With PBEsol, we obtain for the (110) surface of Sc3MnNi2 in P4/mmm (8.8 Å film) a surface energy per unit area of 1.44 J m⁻².
Calculations on a (101̄0)-oriented surface of Ti-Ru compound Ti₄Ru in R3̄m (8.9 Å film) with PET-MAD-S 1.6 (machine-learned potential) yield a surface energy per unit area of 2.52 J m⁻².